{"formula": "near-interface V_O in a SiO2/Si3N4 stack", "case": "2-coordinated site (all Si) in amorphous Si3N4, 0.2 Å away from interface 1", "xc": "r2SCAN", "remark": "one site in one model; the glass itself may hold the carrier; the carrier is trapped on other atoms nearby; the same calculation in HSE06 missed its lab check", "(0/-1) charge transition level above the VBM of amorphous Si3N4 [eV]": 2.70}